Simulation summary

formula  space group  method  bulk modulus K [GPa]
Zn16Nb  Cmcm  r2SCAN meta-GGA  102